First-principles data

| crystal | case | method | remark | nuclear quadrupole coupling constant C_Q of ¹⁷O [MHz] | asymmetry parameter of the nuclear quadrupole interaction |
|---|---|---|---|---|---|
| a-InGaZnO<sub>4</sub> (low density, 4.75 g/cc) | O atom (bonded to 2 In and 1 Zn; 3.04 Å from the defect) at an O vacancy holding two H (charge 0; as two H on metals; the missing O was bonded to 2 In and 1 Ga; nearest metals Ga at 1.9 Å, In at 2.3 Å, In at 2.3 Å, In at 3.5 Å and Zn at 4.0 Å) | r²SCAN | such values missed their lab check; a learned potential made the glass | 4.89 | 0.27 |